Simulation summary

Q: What does DFT (r2SCAN) give for an O atom (bonded to 1 Ga and 3 Zn; 3.52 Å from the defect) at an O vacancy with one H 3.7 Å away (charge -1; as H on metal; the missing O was bonded to 1 In and 2 Zn; the metals nearest to the vacant site are In at 1.7 Å, Zn at 1.8 Å, Zn at 1.9 Å, Zn at 2.5 Å and Zn at 3.2 Å) in low-density amorphous InGaZnO₄ (5.24 g/cm³) (remark: such values missed their lab check; a learned potential made the glass; metals trap two of the electrons, and in HSE06 such forms are almost never as stable as charge +1)?
A: The ¹⁷O quadrupole coupling constant (C_Q) is -3.04 MHz and the quadrupolar asymmetry parameter η_Q is 0.89.

Task: estimate the DFT (r2SCAN) result for an O atom (bonded to 4 In; 3.02 Å from the defect) at an O vacancy holding one H (charge +1; as H on metal; the missing O was bonded to 4 In and 1 Zn; nearest metals Zn at 2.1 Å, In at 2.3 Å, In at 2.3 Å, In at 2.5 Å and In at 2.7 Å) in amorphous oxide of In and Zn in the atomic ratio 2:1 (remark: such values missed their lab check; a learned potential made the glass).
Answer: ¹⁷O quadrupole coupling constant (C_Q) 3.05 MHz and quadrupolar asymmetry parameter η_Q 0.65

Q: What does HSE06 on r²SCAN geometries give for an O atom (bonded to 1 In and 2 Ga; 3.48 Å from the defect) at an O vacancy (charge +2; the missing O was bonded to 2 In and 1 Ga; nearest metals Ga at 2.0 Å, In at 2.1 Å, In at 2.5 Å, In at 3.0 Å and In at 3.2 Å) in amorphous oxide of In and Ga in the atomic ratio 1:2 (remark: such values missed their lab check; a learned potential made the glass)?
A: The ¹⁷O quadrupole coupling constant (C_Q) is 6.51 MHz.

Task: estimate the HSE06 on r²SCAN geometries result for an O atom (bonded to 2 Ga and 1 Zn; 2.73 Å from the defect) at interstitial H (charge -1; as a hydroxyl; nearest metals Zn at 2.4 Å, Zn at 2.4 Å, Zn at 2.5 Å, Ga at 2.6 Å and Zn at 2.8 Å) in amorphous oxide of Ga and Zn in the atomic ratio 1:5 (remark: such values missed their lab check; a learned potential made the glass; metals trap two of the electrons, and in HSE06 such forms are almost never as stable as charge +1).
Answer: ¹⁷O quadrupole coupling constant (C_Q) 5.40 MHz

Task: estimate the DFT (r2SCAN) result for an O atom (bonded to 2 Ga and 1 Zn; 3.36 Å from the defect) at an O vacancy (charge 0; the missing O was bonded to 1 Ga and 3 Zn; nearest metals Zn at 1.4 Å, Zn at 1.8 Å, Zn at 2.1 Å, Ga at 2.2 Å and Ga at 3.5 Å) in amorphous Ga-Zn oxide (Ga:Zn = 1:1) (remark: such values missed their lab check; a learned potential made the glass; the sign means little, as η is near 1).
Answer: ¹⁷O quadrupole coupling constant (C_Q) 4.62 MHz and quadrupolar asymmetry parameter η_Q 0.92

Q: What does HSE06 on r²SCAN geometries give for an O atom (bonded to 1 In and 2 Ga; 2.78 Å from the defect) at an O vacancy holding one H (charge +1; as H on metal; the missing O was bonded to 2 Ga and 1 Zn; nearest metals Ga at 1.7 Å, Zn at 2.1 Å, Ga at 2.8 Å, Zn at 2.9 Å and In at 3.4 Å) in amorphous In-Ga-Zn-O (In:Ga:Zn = 2:1:2) (remark: such values missed their lab check; a learned potential made the glass; includes a lasting rearrangement of the glass)?
A: The ¹⁷O quadrupole coupling constant (C_Q) is 6.01 MHz.

Task: estimate the HSE06 on r²SCAN geometries result for an O atom (bonded to 4 In at 2.15 to 2.33 Å) in non-crystalline In₂O₃ (no defects, quench #5) (remark: such values missed their lab check; a learned potential made the glass).
Answer: ¹⁷O quadrupole coupling constant (C_Q) -2.18 MHz

Task: estimate the DFT (r2SCAN) result for an O atom (bonded to 2 In and 1 Ga; 1.91 Å from the defect) at interstitial H (charge -1; as a hydroxyl; nearest metals Ga at 2.5 Å, In at 2.6 Å, In at 2.7 Å, In at 3.0 Å and In at 3.2 Å) in amorphous In-Ga-Zn oxide (In:Ga:Zn = 2:3:1) (remark: such values missed their lab check; a learned potential made the glass; it may ionize in a larger cell; metals trap two of the electrons, and in HSE06 such forms are almost never as stable as charge +1).
Answer: ¹⁷O quadrupole coupling constant (C_Q) 3.56 MHz and quadrupolar asymmetry parameter η_Q 0.57

Q: What does DFT (r2SCAN) give for an O atom (bonded to 1 In, 1 Ga and 2 Zn; 3.63 Å from the defect) at interstitial H (charge -1; as a hydroxyl; nearest metals Zn at 2.4 Å, Ga at 2.6 Å, Zn at 2.6 Å, Ga at 2.7 Å and Zn at 2.8 Å) in amorphous In-Ga-Zn-O (In:Ga:Zn = 1:1:4) (remark: such values missed their lab check; a learned potential made the glass; the structure isn't a minimum in HSE06; it may ionize in a larger cell; metals trap two of the electrons, and in HSE06 such forms are almost never as stable as charge +1; includes a lasting rearrangement of the glass)?
A: The ¹⁷O quadrupole coupling constant (C_Q) is 3.03 MHz and the quadrupolar asymmetry parameter η_Q is 0.81.

Q: What does HSE06 on r²SCAN geometries give for an O atom (bonded to 2 Ga and 1 Zn; 3.59 Å from the defect) at interstitial H (charge -1; as a hydroxyl; nearest metals Ga at 2.4 Å, Ga at 2.6 Å, Ga at 2.8 Å, Ga at 2.9 Å and Ga at 3.1 Å) in amorphous Ga-Zn oxide (Ga:Zn = 2:1) (remark: such values missed their lab check; a learned potential made the glass; metals trap two of the electrons)?
A: The ¹⁷O quadrupole coupling constant (C_Q) is 5.97 MHz.

Task: estimate the LAK on r²SCAN geometries result for an O atom (bonded to 3 In and 1 Zn; 2.70 Å from the defect) at an O vacancy holding two H (charge +2; as one H on metal and a hydroxyl; the missing O was bonded to 3 In; nearest metals In at 2.0 Å, In at 2.3 Å, In at 2.7 Å, Zn at 2.8 Å and In at 3.5 Å) in amorphous In-Zn oxide (In:Zn = 5:1) (remark: such values missed their lab check; a learned potential made the glass).
Answer: ¹⁷O quadrupole coupling constant (C_Q) -1.05 MHz

Q: What does LAK on r²SCAN geometries give for an O atom (bonded to 2 Ga and 2 Zn; 3.76 Å from the defect) at interstitial H (charge +1; as a hydroxyl; nearest metals Ga at 2.4 Å, Zn at 2.5 Å, Zn at 2.6 Å, Zn at 2.8 Å and Ga at 2.9 Å) in amorphous oxide of Ga and Zn in the atomic ratio 1:2 (remark: such values missed their lab check; a learned potential made the glass; includes a lasting rearrangement of the glass)?
A: The ¹⁷O quadrupole coupling constant (C_Q) is -3.33 MHz.

Task: estimate the LAK on r²SCAN geometries result for an O atom (bonded to 2 Ga and 1 Zn; 3.87 Å from the defect) at an O vacancy (charge +2; the missing O was bonded to 3 Ga; nearest metals Ga at 1.9 Å, Ga at 2.1 Å, Ga at 2.4 Å, Ga at 3.3 Å and Ga at 3.3 Å) in amorphous In-Ga-Zn-O (In:Ga:Zn = 1:3:2) (remark: such values missed their lab check; a learned potential made the glass; includes a lasting rearrangement of the glass).
Answer: ¹⁷O quadrupole coupling constant (C_Q) 5.20 MHz

Task: estimate the DFT (r2SCAN) result for an O atom (bonded to 3 Ga at 1.86 to 1.95 Å) in amorphous Ga-Zn oxide (Ga:Zn = 5:1) (defect-free, quenched sample 7) (remark: such values missed their lab check; a learned potential made the glass).
Answer: ¹⁷O quadrupole coupling constant (C_Q) 6.32 MHz and quadrupolar asymmetry parameter η_Q 0.67

Q: What does LAK on r²SCAN geometries give for an O atom (bonded to 1 In and 2 Ga; to 2 In and 2 Ga without the defect; 2.60 Å from the defect) at an O vacancy (charge +2; the missing O was bonded to 3 In and 1 Ga; nearest metals In at 2.1 Å, In at 2.2 Å, In at 2.6 Å, Ga at 2.6 Å and In at 3.6 Å) in amorphous oxide of In and Ga in the atomic ratio 3:1 (remark: such values missed their lab check; a learned potential made the glass)?
A: The ¹⁷O quadrupole coupling constant (C_Q) is 4.70 MHz.

Q: What does DFT (r2SCAN) give for an O atom (bonded to 2 In and 1 Zn; to 2 In and 2 Zn without the defect; 2.91 Å from the defect) at an O vacancy holding one H (charge -1; as H on metal; the missing O was bonded to 1 In, 1 Ga and 2 Zn; nearest metals In at 1.6 Å, Ga at 1.6 Å, Zn at 2.5 Å, Ga at 2.9 Å and Zn at 2.9 Å) in amorphous In-Ga-Zn-O (In:Ga:Zn = 1:1:2) (remark: such values missed their lab check; a learned potential made the glass; metals trap two of the electrons, and in HSE06 such forms are almost never as stable as charge +1)?
A: The ¹⁷O quadrupole coupling constant (C_Q) is -4.80 MHz and the quadrupolar asymmetry parameter η_Q is 0.72.

Q: What does LAK on r²SCAN geometries give for an O atom (bonded to 2 In and 2 Zn; 3.68 Å from the defect) at interstitial H (charge -1; as a hydroxyl; nearest metals Ga at 2.3 Å, Zn at 2.5 Å, In at 2.6 Å, In at 2.8 Å and Zn at 2.8 Å) in amorphous In-Ga-Zn-O (In:Ga:Zn = 3:1:2) (remark: such values missed their lab check; a learned potential made the glass; it may ionize in a larger cell; metals trap two of the electrons, and in HSE06 such forms are almost never as stable as charge +1)?
A: The ¹⁷O quadrupole coupling constant (C_Q) is 2.08 MHz.

Task: estimate the DFT (r2SCAN) result for an O atom (bonded to 2 Ga and 1 Zn at 1.82 to 2.02 Å) in amorphous In-Ga-Zn oxide (In:Ga:Zn = 1:4:1) (defect-free, quenched sample 7) (remark: such values missed their lab check; a learned potential made the glass).
Answer: ¹⁷O quadrupole coupling constant (C_Q) 6.28 MHz and quadrupolar asymmetry parameter η_Q 0.63

Task: estimate the LAK on r²SCAN geometries result for an O atom (bonded to 3 In and 1 Ga; to 2 In and 1 Ga without the defect; 2.16 Å from the defect) at an O vacancy (charge +2; the missing O was bonded to 1 In and 2 Ga; nearest metals Ga at 1.7 Å, Ga at 2.2 Å, In at 2.3 Å, Zn at 3.1 Å and In at 3.3 Å) in amorphous In-Ga-Zn-O (In:Ga:Zn = 2:1:1) (remark: such values missed their lab check; a learned potential made the glass; includes a lasting rearrangement of the glass).
Answer: ¹⁷O quadrupole coupling constant (C_Q) -1.67 MHz

Q: What does HSE06 on r²SCAN geometries give for an O atom (bonded to 1 In and 3 Zn; 3.79 Å from the defect) at interstitial H (charge -1; as H on metal; nearest metals Zn at 1.6 Å, Zn at 1.8 Å, Zn at 2.6 Å, Ga at 2.9 Å and Ga at 3.4 Å) in amorphous In-Ga-Zn-O (In:Ga:Zn = 1:3:6) (remark: such values missed their lab check; a learned potential made the glass; usually not the lowest form at this charge; includes a lasting rearrangement of the glass)?
A: The ¹⁷O quadrupole coupling constant (C_Q) is -3.18 MHz.

Q: What does DFT (r2SCAN) give for an O atom (bonded to 2 In and 2 Zn; 2.94 Å from the defect) at interstitial H (charge -1; as H on metal; nearest metals Zn at 1.6 Å, In at 2.6 Å, Zn at 2.7 Å, Ga at 3.1 Å and Zn at 3.1 Å) in amorphous In-Ga-Zn-O (In:Ga:Zn = 5:1:6) (remark: such values missed their lab check; a learned potential made the glass; usually not the lowest form at this charge; includes a lasting rearrangement of the glass)?
A: The ¹⁷O quadrupole coupling constant (C_Q) is 2.81 MHz and the quadrupolar asymmetry parameter η_Q is 0.47.

Task: estimate the HSE06 on r²SCAN geometries result for an O atom (bonded to 1 In and 2 Ga at 1.88 to 2.17 Å) in amorphous In-Ga oxide (In:Ga = 1:1) (defect-free, quenched sample 6) (remark: such values missed their lab check; a learned potential made the glass).
Answer: ¹⁷O quadrupole coupling constant (C_Q) 3.24 MHz

Q: What does LAK on r²SCAN geometries give for an O atom (bonded to 2 In and 1 Ga; 3.88 Å from the defect) at an O vacancy (charge 0; the missing O was bonded to 4 In; nearest metals In at 1.8 Å, In at 1.9 Å, In at 2.4 Å, In at 2.5 Å and Ga at 3.5 Å) in amorphous oxide of In and Ga in the atomic ratio 2:1 (remark: such values missed their lab check; a learned potential made the glass; the sign means little, as η is near 1)?
A: The ¹⁷O quadrupole coupling constant (C_Q) is 3.81 MHz.

Q: What does HSE06 on r²SCAN geometries give for an O atom (bonded to 4 Zn; 2.68 Å from the defect) at an O vacancy holding one H (charge +1; as H on metal; the missing O was bonded to 1 In and 3 Zn; nearest metals Zn at 1.7 Å, In at 1.9 Å, Zn at 2.2 Å, Zn at 2.7 Å and In at 3.3 Å) in amorphous oxide of In and Zn in the atomic ratio 1:2 (remark: such values missed their lab check; a learned potential made the glass)?
A: The ¹⁷O quadrupole coupling constant (C_Q) is 1.91 MHz.